First-principles data

We ran DFT (LDA) on alpha-lead dioxide ((100)-plane biaxial strain: +1%) (remark: doubtful: it relaxed to a cell whose proportions differ from the given one's by over 8%) and found that its lowest zone-center optical phonon frequency (negative if imaginary) is 59.11 cm-1.